When Li_Ga-Zn_Ga in β-gallium sesquioxide (lowest-energy configuration for each charge state) is calculated with DD-r2SCAN (remark: the pair may not be bound; not checked against measurements), the Ω_rel for q = -2 with EF at the valence-band maximum is 6.2 Å3 and the relaxation volume of the defect with charge -2, electron chemical potential at the CBM is -8.2 Å3.

We ran r²SCAN on Cl_C-Sc_Si in 4H-carborundum (lowest-energy configuration for each charge state) (remark: not checked against measurements) and found that its Ω_rel for q = +1 with EF at the valence-band maximum is 20.0 Å3, its relaxation volume of the defect with charge +1, electron chemical potential at the CBM is 20.4 Å3, its formation energy shift per percent of tensile biaxial (001) strain, q = +1, at EF = EV is -716 meV/%, its strain sensitivity of the defect formation energy under [100] uniaxial tensile stress, signed minimum over orientations (q = +1, Fermi level at VBM) is -291 meV/% and its strain coefficient of the formation energy (tension positive) for uniaxial loading along [100] with free lateral relaxation, most positive over orientations, charge +1, Fermi level at EV is -278 meV/%.

When Y_Al-Zr_Al in corundum (aluminum(III) oxide) (lowest-energy configuration for each charge state) is calculated with DD-r2SCAN (remark: not checked against measurements), the Ω_rel for q = +1 with EF at the valence-band maximum is 23.3 Å3, the relaxation volume of the defect with charge +1, electron chemical potential at the CBM is 31.4 Å3, the formation energy shift per percent of tensile biaxial (001) strain, q = +1, at EF = EV is -715 meV/% and the linear coefficient of E_f(ε) for uniaxial stress in the [100] direction, ε > 0 in tension, charge state +1, εF at the VBM is -252 meV/%.

We ran DD-r2SCAN on Mg_Ga-v_As in gallium monoarsenide (lowest-energy configuration for each charge state) and found that its Ω_rel for q = -1 with EF at the valence-band maximum is -16.5 Å3, its relaxation volume of the defect with charge -1, electron chemical potential at the CBM is -34.7 Å3, its lowest (most negative or least positive) strain derivative of the formation energy among defect orientations, (001) biaxial tension, charge state -1, Fermi level at the valence band maximum is 56 meV/%, its maximum dE_f/dε over defect orientations for biaxial tensile strain in the (001) plane, q = -1, EF at the VBM is 152 meV/%, its strain sensitivity of the defect formation energy under [110] uniaxial tensile stress, signed minimum over orientations (q = -1, Fermi level at VBM) is -1 meV/% and its strain coefficient of the formation energy (tension positive) for uniaxial loading along [110] with free lateral relaxation, most positive over orientations, charge -1, Fermi level at EV is 91 meV/%.

When F on O's site next to La on Hf's site in HfSiO4 [I41/amd] (in its lowest form at each charge) is calculated with DD-r2SCAN (remark: not checked against measurements), the relaxation volume of the defect with charge 0 is 17.3 Å3, the dE_f/dε for biaxial strain in the (001) plane, tension positive, q = 0 is -344 meV/%, the lowest slope of formation energy vs. tensile strain among defect orientations, uniaxial stress along [100], charge 0 is -176 meV/% and the rate of change of the formation energy with uniaxial-stress tensile strain along [100], q = 0, highest value over orientations is -150 meV/%.

When C_O-La_Zr in ordered Hf₀.₅Zr₀.₅O₂ [Pc] (ordered alloy, lowest-energy configuration for each charge state) is calculated with DD-r2SCAN (remark: not checked against measurements), the Ω_rel for q = +1 with EF at the valence-band maximum is 15.9 Å3, the relaxation volume of the defect with charge +1, electron chemical potential at the CBM is 18.1 Å3, the formation energy shift per percent of tensile biaxial (001) strain, q = +1, at EF = EV is -413 meV/% and the linear coefficient of E_f(ε) for uniaxial stress in the [100] direction, ε > 0 in tension, charge state +1, εF at the VBM is -258 meV/%.

We ran r²SCAN on Ti on Al's site next to Zr on Al's site in wurtzite AlN [P63mc] (in its lowest form at each charge) (remark: not checked against measurements) and found that its Ω_rel for q = +1 with EF at the valence-band maximum is 12.6 Å3, its relaxation volume of the defect with charge +1, electron chemical potential at the CBM is 19.3 Å3, its formation energy shift per percent of tensile biaxial (001) strain, q = +1, at EF = EV is -284 meV/%, its strain sensitivity of the defect formation energy under [100] uniaxial tensile stress, signed minimum over orientations (q = +1, Fermi level at VBM) is -114 meV/% and its strain coefficient of the formation energy (tension positive) for uniaxial loading along [100] with free lateral relaxation, most positive over orientations, charge +1, Fermi level at EV is -95 meV/%.

When N_Ge-Si_Ge in germanium (lowest-energy configuration for each charge state) is calculated with DD-r2SCAN, the relaxation volume of the defect with charge 0 is -21.9 Å3, the (dE_f/dε_∥)_min over orientations, (001) biaxial strain, tension positive, q = 0 is 118 meV/%, the biaxial strain coefficient of the defect formation energy ((001) plane, tensile positive), highest value over all orientations, charge state 0 is 138 meV/%, the lowest slope of formation energy vs. tensile strain among defect orientations, uniaxial stress along [110], charge 0 is 5 meV/% and the rate of change of the formation energy with uniaxial-stress tensile strain along [110], q = 0, highest value over orientations is 119 meV/%.

We ran r²SCAN on Zn_Si-Zn_Si in elemental silicon (lowest-energy configuration for each charge state) and found that its Ω_rel for q = -2 with EF at the valence-band maximum is 5.3 Å3, its relaxation volume of the defect with charge -2, electron chemical potential at the CBM is 10.9 Å3, its formation energy shift per percent of tensile biaxial (001) strain, q = -2, at EF = EV is -40 meV/%, its strain sensitivity of the defect formation energy under [110] uniaxial tensile stress, signed minimum over orientations (q = -2, Fermi level at VBM) is -66 meV/% and its strain coefficient of the formation energy (tension positive) for uniaxial loading along [110] with free lateral relaxation, most positive over orientations, charge -2, Fermi level at EV is 29 meV/%.

We ran r²SCAN on Si_Hf-Ti_Hf in monoclinic hafnium(IV) oxide [P2₁/c] (lowest-energy configuration for each charge state) (remark: not checked against measurements) and found that its relaxation volume of the defect with charge 0 is -3.3 Å3, its dE_f/dε for biaxial strain in the (001) plane, tension positive, q = 0 is 177 meV/% and its dE_f/dε (uniaxial stress ∥ [100], tensile ε > 0, q = 0) is -8 meV/%.

We ran GGA-PBEsol on Sbᵢ in m-zirconium(IV) oxide (at the global minimum of its migration energy profile) (remark: a rival form or path lies close; not checked against measurements) and found that its Ω_rel for q = -1 with EF at the valence-band maximum is 26.6 Å3 and its relaxation volume of the defect with charge -1, electron chemical potential at the CBM is 25.6 Å3.